Simulation summary

According to r2SCAN+rVV10, BeSbF5 in C2/m, monoclinic has a net spin moment of 0.00 Bohr magnetons per atom.
According to r²SCAN, BiPd3Mg4 in P4/mmm, tetragonal has a net spin moment of 0.00 Bohr magnetons per atom.
At the r2SCAN0 level, cubic perovskite CaCsF3 in Pm-3m, cubic shows a net spin moment of 0.00 Bohr magnetons per atom.
According to r2SCAN+rVV10, MoKrI3 in P-6m2, hexagonal has a net spin moment of 0.00 Bohr magnetons per atom.